Calculations on TaTiO4 (Cmmm, #65) (under an applied pressure of 15 GPa) with DFT-PBEsol yield a calculated band gap of 0.00 eV.